{"formula": "Rb3TlGa4Se4Te4", "sg": "C222", "xc": "MACE-MPA-0 (machine-learned potential)", "energy of formation [eV/atom]": -0.73}
{"formula": "Ga2 Li3 (0001) surface", "sg": "R-3m", "case": "13.8 Å thick", "xc": "r2SCAN", "remark": "doubtful: it includes the strain energy of another functional's geometry", "surface energy [J/m2]": 2.01}
{"formula": "Cl1 F4 Ge4 N1", "sg": "Cm", "xc": "rVV10", "lattice constant a [Å]": 10.16, "lattice constant b [Å]": 8.058, "lattice constant c [Å]": 4.934, "density [g/cm³]": 3.422, "mean distance to the nearest neighbour [Å]": 1.997, "β of the conventional cell [°]": 91.43}
{"formula": "ordered Mg0.5Cd0.25Zn0.25O", "sg": "P4/mmm", "case": "neutral oxygen vacancy (next to 2 Cd and 4 Mg), 32-atom cell, chemical potentials of the pure elements", "xc": "PBEsol", "defect formation energy [eV]": 4.05}
{"formula": "fcc Cu", "case": "palladium on a lattice site, 1 in every 27 substituted", "xc": "PBE", "remark": "doubtful", "density of states within about 0.4 eV of the Fermi level [states/eV per atom]": 0.279}
{"formula": "Mo1 Se1 Te1", "sg": "P21/m", "case": "2D sheet, 3-layer-thick film", "xc": "LDA", "work function [eV]": 4.93}
{"formula": "TiCrSb2", "sg": "P-3m1", "case": "(10-10) surface, 7.0 Å film", "xc": "PET-OMat-S (machine-learned potential)", "surface energy [J/m2]": 0.94}
{"formula": "C1 N1 Ti2", "sg": "P4/mmm", "case": "at a (001) biaxial strain of +1%", "xc": "LDA", "density of states within about 0.4 eV of the Fermi level [states/eV per atom]": 0.307}
{"formula": "ordered ZnSe0.6Te0.4 (1 0 0) surface", "sg": "Imm2", "case": "4.1 Å thick", "xc": "PBEsol", "mean distance to the nearest neighbour [Å]": 2.412, "distance between the film's outermost nuclei [Å]": 2.803, "shortest distance between two atoms [Å]": 2.367}
{"formula": "PdCuSi2Ge2", "sg": "R3m", "xc": "r2SCAN", "density of states within about 0.4 eV of the Fermi level [states/eV per atom]": 0.301}
{"formula": "ordered In0.2Ga0.4Al0.4As (0 1 0) surface", "sg": "Imm2", "case": "6.1 Å thick", "xc": "LDA", "mean distance to the nearest neighbour [Å]": 2.456, "distance between the film's outermost nuclei [Å]": 4.684, "shortest distance between two atoms [Å]": 2.424}
{"formula": "Ge2 Ni2 Sr1 (1 0 1) surface", "sg": "I4/mmm", "case": "11.5 Å thick", "xc": "r²SCAN+rVV10", "density of states within about 0.2 eV of the Fermi level [states/eV per atom]": 0.628}
{"formula": "Mo2S3Se", "sg": "C2/m", "case": "sheet, 1 layer", "xc": "PBE+D3(BJ)", "cleavage energy [J/m2]": 0.53}
{"formula": "ordered Zn0.25Cd0.75Cl1.5Br0.5", "sg": "P3m1", "xc": "PBE+D3(BJ)", "density [g/cm³]": 4.276, "mean distance to the nearest neighbour [Å]": 2.638, "lattice constant a [Å]": 3.816, "lattice constant c [Å]": 23.87, "mean distance from Cd to its 6 nearest neighbours [Å]": 2.665, "mean distance from Zn to its 6 nearest neighbours [Å]": 2.593}
{"formula": "ordered CoSi0.75Ge0.25", "sg": "R3", "xc": "vdW-DF-cx", "volume [Å³/atom]": 11.1}
{"formula": "Ir1 Ru1", "sg": "P4/mmm", "xc": "LDA", "density of states within about 0.2 eV of the Fermi level [states/eV per atom]": 0.937, "mean Fermi velocity [10⁵ m/s]": 6.688}
{"formula": "ordered Si0.5Ge0.5 (11-20) surface", "sg": "P3m1", "case": "H-passivated thin film, t = 7.9 Å", "observed": "Si0.5Ge0.5 (alloy, amorphous): optical gap = 1.43 eV (film, hydrogenated a-Si,Ge:H, about 50 at.% Ge, magnetron sputtered, Tauc plot)", "xc": "HSE03", "calculated band gap [eV]": 1.71}
{"formula": "ordered Cs0.25Rb0.75Br0.5I0.5", "sg": "I4mm", "xc": "PBEsol", "volume [Å³/atom]": 38.8}
{"formula": "FeCoTe2", "sg": "P-4m2", "xc": "rev-vdW-DF2", "volume [Å³/atom]": 21.3}
{"formula": "ordered Ba0.2Sr0.8 (10-11) surface", "sg": "R-3m", "case": "10.9 Å thick", "xc": "PBEsol", "work function [eV]": 2.44}
{"formula": "ordered Mg0.5Cd0.5ScV", "sg": "Cmmm", "xc": "PBEsol", "volume [Å³/atom]": 18.6}
{"formula": "ordered Sn0.5Ge2Si0.5N4", "sg": "C2/m", "case": "neutral nitrogen vacancy (next to 3 Ge and 1 Si), 28 atoms/cell", "xc": "r2SCAN", "mean outward shift of the defect site's first shell of neighbours [Å]": 0.039, "largest shift of a host atom [Å]": 0.246}
{"formula": "La2Cu2Cd", "sg": "Cmmm", "case": "(100) surface, 4.3 Å film", "xc": "PBE", "density of states within about 0.2 eV of the Fermi level [states/eV per atom]": 1.365}
{"formula": "Al4 As5 Ga2 P1", "sg": "P3m1", "case": "neutral antisite gallium on the arsenic sublattice (site 4 of 5), 36 atoms/cell", "xc": "PBE", "remark": "doubtful", "net spin moment of the cell [μB]": 0.000, "largest spin moment on one atom [μB]": 0.000}